Simulation summary

compound, symmetry, case, theory, remark, result, expt.
LiPdGa2, "Fm-3m, cubic", -, r²SCAN, -, density of states within about 0.4 eV of the Fermi energy 0.221 states/eV per atom, -
Ge3C2, "Cm, monoclinic", "boron-on-carbon substitution (site 3 of 4), 25% B", PBEsol, -, density of states within about 0.4 eV of the Fermi energy 0.114 states/eV per atom, -
Ti2GeSi3, "C2, monoclinic", -, r²SCAN, -, density of states within about 0.4 eV of the Fermi energy 0.335 states/eV per atom, -
NbSiC2, "P-4m2, tetragonal", -, optB88-vdW, doubtful, density of states within about 0.4 eV of the Fermi energy 0.583 states/eV per atom, -
Mo3GeSi5, "Fmm2, orthorhombic", -, AM05, -, density of states within about 0.4 eV of the Fermi energy 0.135 states/eV per atom, -
Th3Al2, P4/mbm, "Sr substituting for Th (14-fold site), 1 in 18", r2SCAN+SOC, doubtful: the cell's symmetry or starting geometry may have kept it from a lower structure, density of states within about 0.4 eV of the Fermi energy 1.002 states/eV per atom, -
NbWSe3Te, "Pm, monoclinic", -, PBE+D3(BJ), -, density of states within about 0.4 eV of the Fermi energy 0.425 states/eV per atom, -
ζ′-Au5Sn, -, "gallium-on-tin substitution, 1 in 4", PBE+D3(BJ), doubtful, density of states within about 0.4 eV of the Fermi energy 0.287 states/eV per atom, -
Ni2GaAl, "P4/mmm, tetragonal", "silicon-on-gallium substitution, 25% Si", PW91, -, density of states within about 0.4 eV of the Fermi energy 0.405 states/eV per atom, -
NbSeTe, "P3m1, trigonal", "neutral interstitial selenium, 36-atom cell", PBE+D3(BJ), -, density of states within about 0.4 eV of the Fermi energy 0.591 states/eV per atom, -
Ta4CN2, I4/mmm, "O substituting for N, 10% O", r²SCAN, -, density of states within about 0.4 eV of the Fermi energy 0.388 states/eV per atom, -
Hf2CSn MAX phase, -, "neutral tin-on-hafnium antisite defect, 32-atom cell", PBEsol, -, density of states within about 0.4 eV of the Fermi energy 0.325 states/eV per atom, -
MoS3, Imma, -, PBEsol, -, density of states within about 0.4 eV of the Fermi energy 0.617 states/eV per atom, -
Li7Mg, P-6m2, "Zn substituting for Mg, 1 in 6", r²SCAN, -, density of states within about 0.4 eV of the Fermi energy 0.413 states/eV per atom, -
Pt3TeSSe4, "Cm, monoclinic", "bismuth-on-selenium substitution (site 1 of 4), 1 in 12", r2SCAN+rVV10, -, density of states within about 0.4 eV of the Fermi energy 0.220 states/eV per atom, -
Sn3Ge, "P-4m2, tetragonal", -, PBEsol, -, density of states within about 0.4 eV of the Fermi energy 0.126 states/eV per atom, -
HfWTi2O8, "Cmm2, orthorhombic", -, r²SCAN, -, density of states within about 0.4 eV of the Fermi energy 0.271 states/eV per atom; near-EF spin polarization 70.51 %; maximum atom-resolved spin moment 0.456 μB, -
LiCa2Mg, "Fm-3m, cubic", "silver-on-lithium substitution, 1 in 8", r²SCAN, -, density of states within about 0.4 eV of the Fermi energy 0.835 states/eV per atom, -
Pt4Te7S, "P3, trigonal", -, rVV10, -, density of states within about 0.4 eV of the Fermi energy 0.409 states/eV per atom, -
NbWSi4, "C2/m, monoclinic", "gallium-on-silicon substitution (next to 2 Nb, 5 Si and 3 W), 4.17% Ga", PBE, -, density of states within about 0.4 eV of the Fermi energy 0.282 states/eV per atom, -
ZrRuP, "P31m, trigonal", "neutral ruthenium-on-phosphorus antisite defect (next to 6 Ru and 3 Zr), 27-atom cell", r²SCAN, -, density of states within about 0.4 eV of the Fermi energy 0.459 states/eV per atom, -
Hf4ZrNbN6, "P3m1, trigonal", -, r²SCAN, -, density of states within about 0.4 eV of the Fermi energy 0.294 states/eV per atom, -
bcc Fe, "Im-3m, cubic", -, r2SCAN+rVV10, -, density of states within about 0.4 eV of the Fermi energy 0.713 states/eV per atom; near-EF spin polarization -40.83 %; maximum atom-resolved spin moment 2.587 μB, "ordered moment = 2.2 μB (for Fe, polarized neutron diffraction)"
TaNbSi4, "P2, monoclinic", "aluminum-on-silicon substitution (site 1 of 8), 4.17% Al", PBEsol, -, density of states within about 0.4 eV of the Fermi energy 0.310 states/eV per atom, -